First-principles data

HSE06 gives neutral H_{i} in Mo7N8Ru (space group P3m1, No. 156) (32-atom supercell, referenced to the pure elements) (remark: doubtful: it includes the strain energy of another functional's geometry) a defect formation energy of 1.70 eV.
GGA-PBEsol gives the (11-20) surface of anti-CdCl2-type Cs2O (space group R-3m) (6.2 Å film) an electron affinity of 1.55 eV. As measured, Cs2O (R-3m) has an electron affinity of 0.6 eV (n-type).
GGA-PBEsol predicts that the (010) face of CuRh5Y6 (space group Cmmm, No. 65) (7.2-Å-thick slab) (remark: doubtful) has a density of states within about 0.2 eV of the Fermi level of 0.636 states/eV per atom.
r²SCAN gives the (100) face of C2SiTi (space group P-4m2, No. 115) (4.8-Å-thick slab) a surface energy of 2.24 J/m².
HISS gives In_{W} in a sheet of MoS3SeW (1 of 6 replaced) (remark: doubtful) a theoretical widest gap near the Fermi level of 1.089 eV.
GGA-PBEsol predicts that the (010) surface of Rh3GeBi2 (space group Cmc21) (10.1 Å film) has a work function of 4.52 eV.
r²SCAN predicts that a neutral O vacancy in AcCoOsO6 (space group P312) (27-atom cell) (remark: doubtful) has a density of states within about 0.4 eV of the Fermi level of 0.248 states/eV per atom and a largest spin moment on one atom of 1.478 μB.
r²SCAN+SOC predicts that the (100) face of LaPPd2Sb (space group P4/nmm, No. 129) (4.5-Å-thick slab) has a surface energy of 0.87 J/m².
GGA-PBEsol gives Rb2GeClI2Br (space group Immm) a bulk modulus of 17 GPa.
SG4 predicts that Al3BaCu2 (space group P6/mmm, No. 191) has a density of states within about 0.4 eV of the Fermi level of 0.383 states/eV per atom.
r²SCAN+D3(BJ) gives IrNb2S6 (space group C2/m, No. 12) a volume of 19.3 Å³ per atom.
PET-OMAD-S (machine-learned potential) predicts that neutral v_{Te} (next to 3 Sb) in Sb2Sn2Te5 (space group P-3m1, No. 164) (36-atom supercell, referenced to the pure elements) (remark: doubtful: it includes the strain energy of another functional's geometry) has a defect formation energy of 1.43 eV.
HSE06 predicts that the (110) face of Mg4Sr (space group I4/m, No. 87) (15.2-Å-thick slab) (remark: doubtful: it includes the strain energy of another functional's geometry) has a surface energy of 0.64 J/m².
r²SCAN gives the (010) face of Ba2O2RuSe2 (space group C2/m, No. 12) (4.0-Å-thick slab) a net moment of 0.29 μB per atom.
PET-MAD-S 1.6 (machine-learned potential) predicts that neutral v_{C} in AlC4Ti8 (space group I4/m, No. 87) (26-atom supercell, referenced to the pure elements) has a defect formation energy of 2.96 eV.
GGA-PBEsol predicts that neutral v_{N} (site 2 of 4) in AlIn3N4 (space group Pmn21, No. 31) (32-atom supercell, referenced to the pure elements) has a defect formation energy of 2.24 eV.
PET-OMat-S (machine-learned potential) gives SiZr8 (space group I4/mmm, No. 139) an elastic constant C44 of 48.42 GPa, a Poisson's ratio (Hill average) of 0.345, a longitudinal speed of sound in a polycrystal of 4.630 km/s, a transverse speed of sound in a polycrystal of 2.252 km/s and an elastic Debye temperature of 270.0 K.
r²SCAN predicts that AgBiSn (space group F-43m, No. 216) has an energy of formation of 0.13 eV per atom.
HSE06 predicts that Ag3ClSe3Te (space group R3m, No. 160) has a theoretical band gap of 1.94 eV.
LDA gives Ti2ZnN (space group P63/mmc) a density of states within about 0.4 eV of the Fermi level of 0.562 states/eV per atom.
MACE-MPA-0 (machine-learned potential) predicts that Y substituting for Eu in EuPt4In (space group F-43m) (1 in 4) has a substitution energy of -0.72 eV.
rev-vdW-DF2 predicts that neutral La_{Rh} in La2RhSi3 (space group P6/mmm, No. 191) (24-atom host supercell) has a density of states within about 0.4 eV of the Fermi level of 0.461 states/eV per atom.
HISS predicts that neutral v_{Zr} in Ge6Ni7Zr4 (space group Im-3m, No. 229) (34-atom host supercell) has a density of states within about 0.4 eV of the Fermi level of 0.492 states/eV per atom.
PBEsol+DMFT predicts that CMn2Sc2Si2 (space group I4/mmm, No. 139) has a theoretical band gap of 0.00 eV.
HSE06 predicts that F5SrZn (space group C2/c, No. 15) (remark: doubtful: the average over energy may be far from the value at the Fermi level itself, and can even change the other way) has a density of states within about 0.4 eV of the Fermi level of 0.364 states/eV per atom.
r²SCAN+SOC predicts that BaCaZnN2 (space group I4mm) has a volume of 19.8 Å³ per atom.
r²SCAN gives neutral v_{Na} in LiNaPo (space group P4/nmm, No. 129) (24-atom host supercell) a mean outward shift of the defect site's first shell of neighbours of -0.026 Å and a largest shift of a host atom of 0.096 Å.
GGA-PBEsol gives a neutral Sn vacancy in CaYPt4Sn2 (space group P-6m2) (32-atom cell, from the pure elements) a defect formation energy of 2.92 eV.
TPSS gives Ge substituting for Ta in wolframite InTaO4 (space group P2/c) (1 in 4) a net spin moment of the cell of 1 μB and a largest spin moment on one atom of 0.281 μB.
r²SCAN gives CrO4Pd (space group I41md, No. 109) a lattice constant a of 6.317 Å and a lattice constant c of 6.011 Å.
HSE06 gives neutral Hf_{Ru} in AlCrHfRu (space group F-43m, No. 216) (32-atom host supercell) (remark: doubtful: the moment doesn't fit the electron count, so bands are partly filled on this k-mesh) a theoretical widest gap near the Fermi level of 0.486 eV, a theoretical gap between filled and empty levels of 0.000 eV, a net spin moment of the cell of 21.25 μB and a largest spin moment on one atom of 3.406 μB.
HSE06 gives the (100) face of As5Ga2In3 (space group C2, No. 5) (14.0-Å-thick slab) a theoretical band gap of 1.38 eV.